Simulation summary

| Crystal | Space group | Case | Functional | Remark | Substitution energy E_sub [eV] |
|---|---|---|---|---|---|
| Mg2TeCl2 | R-3m | Sb substituting for Te, 1 in 7 | LDA | doubtful: it includes the strain energy of another functional's geometry | 1.62 |
| InAlBP3 | Pmn21 | Si substituting for In, 1 in 4 | GGA-PBEsol | doubtful | 0.22 |
| Bi2SrO4 | #12 | Ba_Sr, 1-in-4 replacement | rVV10 | - | 0.22 |
| SnGe2Se2Te | #156 | Sb_Ge (site 2 of 4), 1-in-12 replacement | r²SCAN+SOC | doubtful: it includes the strain energy of another functional's geometry | 0.63 |
| Nb2TiZrN4 | #156 | O_N (next to 3 Nb and 3 Ti), 1-in-16 replacement | SevenNet-0 (machine-learned potential) | - | -1.22 |
| InY3O | #194 | Se_O, 1-in-6 replacement | HSE | - | 3.95 |
| cuprite (Cu2O) | - | Mo_Cu, 1-in-32 replacement | r²SCAN | - | 1.78 |
| GeSi7 | Pmma | Al substituting for Si (site 4 of 5), 1 in 28 | PET-OMAD-S (machine-learned potential) | - | 0.60 |
| AlB2-type MgB2 | - | Zn_Mg, 1-in-24 replacement | HSE | doubtful: it includes the strain energy of another functional's geometry | 1.18 |
| ZrSc3O6 | #11 | As_O (site 2 of 6), 1-in-24 replacement | r²SCAN+D3(BJ) | - | 7.68 |
| SnAg2BaS3Se | #1 | Hg_Ag (site 2 of 2), 1-in-8 replacement | PET-OMat-S (machine-learned potential) | - | 0.57 |
| In4S3Se2Te | #8 | As_Se (site 1 of 2), 1-in-6 replacement | rVV10 | - | 1.45 |
| Ti5Te4 | #87 | Zr_Ti (7-fold site), 1-in-15 replacement | TM | doubtful: it includes the strain energy of another functional's geometry | -0.15 |
| V2PdAuS4 | P-3m1 | Mn substituting for V, 1 in 8 | GGA-PBEsol | - | 1.31 |
| PbZr3O7 | P21/m | P substituting for O (site 6 of 7), 1 in 28 | LDA | doubtful: it includes the strain energy of another functional's geometry | 8.62 |
| A15 RhNb3 | - | Mn_Nb, 1-in-24 replacement | HSE | doubtful | 0.79 |
| AsS2 | #4 | Co_S (site 3 of 8), 1-in-16 replacement | r²SCAN | doubtful: it includes the strain energy of another functional's geometry | 1.29 |
| Zn2Ta3N | #213 | Zr_Ta, 1-in-12 replacement | HSE | doubtful: it includes the strain energy of another functional's geometry | -0.22 |
| Co6TiP4 | #187 | C_P (6-fold site), 1-in-12 replacement | GGA-PBEsol | - | 2.69 |
| AlInN2 | #8 | B_Al (site 2 of 3), 1-in-8 replacement | GGA-PBEsol | - | 1.61 |
| Cd2OS | Pnma | Hg substituting for Cd (4-fold site), 1 in 16 | LDA | doubtful: it includes the strain energy of another functional's geometry | 1.08 |
| Ta2TiSi2 | #127 | Al_Si, 1-in-12 replacement | HSE | - | 0.95 |
| Hf2Ge | #140 | Ti_Hf, 1-in-16 replacement | SevenNet-0 (machine-learned potential) | - | 0.25 |
| RuIrNi2Al4 | R-3m | In substituting for Ir, 1 in 4 | GGA-PBEsol | - | 3.37 |